SrMg2Au2In2 in R-3m by HSE06 => formation energy per atom -0.4 eV/atom
Mo<sub>4</sub>V<sub>3</sub> in I4/mmm, +0.75% equibiaxial strain in (110) by r²SCAN => calculated bandgap 0.0 eV
BaMnAs in P4/nmm by PBEsol+DMFT => largest paramagnetic-state d-shell local moment at long times 2.554 μ_B, highest instantaneous on-site magnetic moment of the d electrons 2.987 μ_B
h-BN, -3.6% strain along the [1-100] axis, no transverse cell relaxation by LDA => total energy per atom referenced to zero strain 34.37 meV atom⁻¹, uniaxial normal stress (compression negative) -35.62 GPa
MoW<sub>2</sub>O<sub>6</sub> in P-31m by vdW-DF2 => average volume per atom 12 Å³ per atom
MnInOSe in P4/nmm by PBEsol+U+SOC => magnetic moment per atom 1.0 μ_B/atom
Ni<sub>2</sub>Cr<sub>3</sub>Y in P6/mmm by PET-OMat-S (machine-learned potential) => elastic stiffness c44 61.93 GPa, Hill-averaged Poisson ratio 0.292, longitudinal sound speed in the polycrystalline material 4.936 km/s, speed of sound (shear waves, polycrystal) 2.676 km/s, Debye temperature derived from elastic moduli 365.5 K
MnB in I4<sub>1</sub>/amd by r²SCAN => electronic density of states near the Fermi level (within about 0.2 eV) 0.292 states/eV per atom, spin polarization P close to the Fermi level -3.33 %, Voigt–Reuss–Hill shear modulus 199.4 GPa, Hill Young's modulus E<sub>H</sub> 472.4 GPa, elastic stiffness c11 466.9 GPa, elastic stiffness c12 144.9 GPa